First-principles data

formula, system, functional, remark, segregation energy from a substitutional site in bulk Rh (negative if bound) [eV]
Mg segregated at the Σ9 (221)[1-10] symmetric tilt grain boundary in fcc Rh, "on the Rh site under the strongest compression, 1 solute/0.87 nm²", DFT-r2SCAN, this method missed its lab check, -0.01